First-principles data

Task: estimate the r2SCAN+DMFT at 600 K with no U on the anions, paramagnetic, at long wavelengths result for triclinic Mn1 Nd4 Ni3 O12 [P-1].
Answer: long-wave refractive index by DMFT 2.89

Q: What does PBEsol+DMFT at 600 K with J = 0.5 eV and no U on the anions, paramagnetic, at long wavelengths give for calcite-type FeBO3 (j: 0.5, double counting: following, bands: pbesol, kelvin: 600, wavelength: 633)?
A: The long-wave refractive index by DMFT is 3.13.
As measured, FeBO3 (calcite type, R-3c) has a refractive index of 2.1 (single crystal, at 525 nm).

Task: estimate the r2SCAN+DMFT at 600 K with no U on the anions, paramagnetic, at long wavelengths result for rhombohedral In1 Nb1 Ni2 O6 [R3].
Answer: long-wave refractive index by DMFT 2.192

Q: What does PBEsol+DMFT at 600 K with no U on the anions, paramagnetic, at long wavelengths give for triclinic Fe2 O7 P2 [P-1]?
A: The long-wave refractive index by DMFT is 1.746.

Task: estimate the PBEsol+DMFT at 600 K with no U on the anions, paramagnetic, at long wavelengths result for lanthanum orthoferrite (LaFeO3) (double counting: following, bands: pbesol, kelvin: 600, wavelength: 633).
Answer: long-wave refractive index by DMFT 2.22

Q: What does PBEsol+DMFT at 600 K with no U on the anions, paramagnetic, at long wavelengths give for BaCo2(PO4)2 [P-3]?
A: The long-wave refractive index by DMFT is 1.657.

Task: estimate the r2SCAN+DMFT at 600 K with no U on the anions, paramagnetic, at long wavelengths result for O1-NiO2 [P-3m1] (double counting: following, bands: r2scan, kelvin: 600, wavelength: 633).
Answer: long-wave refractive index by DMFT 3.515

Q: What does PBEsol+DMFT at 600 K with no U on the anions, paramagnetic, at long wavelengths give for tetragonal Co2 K6 O5 [P4_2/mnm]?
A: The long-wave refractive index by DMFT is 1.883.